r²SCAN+rVV10 gives the indium gallium aluminum arsenide In2GaAlAs4 [I-4, no. 82] a net spin moment of 0.00 Bohr magnetons per atom.
r²SCAN+rVV10 gives Sn2W8Se11S12 [P-3, no. 147] a bulk modulus B_0 of 46 GPa.